Simulation summary

Formula & Space group & Case & Functional & Result & experimental value \\
\hline
Li$_{2}$Ba$_{5}$Ga$_{2}$P$_{4}$H$_{2}$S$_{2}$ & Imm2 & - & r²SCAN & mass density 4.47 g/cm³; atomisation energy per atom 3.74 eV per atom & - \\
4H-AlN & P63mc & temperature: 300, grain: 20 & Boltzmann equation in r²SCAN & Tr(κ$_{L}$)/3 at room temperature from DFT (r2SCAN) and the Boltzmann transport equation 240.36 W/m·K; lattice contribution to the thermal conductivity along the least conducting axis at room temperature, calculated by solving the BTE with the r²SCAN functional 207.30 W/m·K; ratio of largest to smallest principal lattice thermal conductivity at room temperature from the phonon Boltzmann equation at the r²SCAN level 1.24; average frequency-normalised phonon linewidth at room temperature (Boltzmann transport, r2SCAN) 0.18 %; r2SCAN BTE coherent share of κ$_{lat}$ at room temperature 0.10 %; r2SCAN orientationally averaged lattice thermal conductivity κ$_{lat}$ for 20 nm grains at room temperature 31.5 W/m·K & AlN (phase not stated): thermal conductivity 180 W/(m K) (ceramic, sintered with 8% Y2O3, yttrium aluminate second phase) \\
La$_{2}$NiS & Cmcm & - & r²SCAN & net magnetic moment μ 0.00 μB/atom & - \\
Sc3SeS3 & Cm & - & r²SCAN & cell volume per atom 21.1 Å³/atom & - \\
gallium selenide & P-6m2 & gap: HSE06, wavelength: 589, thickness: 500 & r²SCAN with spin-orbit coupling, by independent particles and with the shift to HSE06's gap & polarization anisotropy of the absorption onset with spin-orbit coupling 1.18 eV; absorption coefficient at 589 nm with SOC 1.03 per μm; solar cell efficiency limit η$_{max}$ at 500 nm absorber thickness including spin-orbit interaction 18.1 %; high-frequency dielectric constant in the independent-particle approximation with spin-orbit coupling 7.11 & - \\
Ca$_{4}$MgAl$_{10}$C$_{10}$ & P-3m1 & - & AMSET (on r²SCAN's bands) & electron drift mobility in the photodiode 209.2 cm² V⁻¹ s⁻¹; hole mobility in the photodiode 39.6 cm² V⁻¹ s⁻¹ & - \\
erbium chloride & C2/m & - & r²SCAN+rVV10 & K$_{0}$ 14 GPa & - \\
CaAgBiTe3 & R3m & - & r²SCAN+rVV10 & K$_{0}$ 45 GPa & - \\
Ag$_{2}$BiNi$_{3}$O$_{8}$ & P4$_{3}$32 & temperature: 300 & Boltzmann equation in PET-OMat, on a structure that the potential relaxed and DFT didn't & isotropic average of the lattice thermal conductivity κ$_{l}$ at room temperature from MLP-based BTE calculations 1.41 W/m·K; phonon thermal conductivity in the direction of highest conductivity at room temperature from Boltzmann transport calculations with an ML potential 1.41 W/m·K; lowest directional lattice thermal conductivity at room temperature from the Boltzmann transport equation with a machine-learning interatomic potential 1.41 W/m·K; lattice thermal conductivity anisotropy ratio κ$_{max}$/κ$_{min}$ at room temperature (BTE, machine-learned potential) 1.00; average isotopically pure lattice thermal conductivity at room temperature (BTE, machine-learning potential) 1.41 W/m·K; average phonon linewidth-to-frequency ratio at room temperature from the Boltzmann transport equation with a machine-learned interatomic potential 3.40 % & - \\
Ba$_{2}$V$_{3}$O$_{9}$ & P2$_{1}$ & - & r²SCAN+U & enthalpy of formation -2.85 eV per atom & - \\
K$_{12}$TaO$_{6}$ & R-3 & - & r²SCAN & lowest principal plasma energy 1.66 eV; intermediate-to-maximum principal plasma frequency ratio 1; total solar absorptance of a smooth, flat surface 64 %; light transmittance τ$_{v}$ of a layer of thickness 10 nm under daylight illumination 89 %; −ε′/ε″ (633 nm) 0.02; reflectivity at 633 nm 19 % & - \\
ZrNbN & P4/mmm & spin-orbit: if heavy & linear response in r²SCAN & EPC constant λ 0.75 & - \\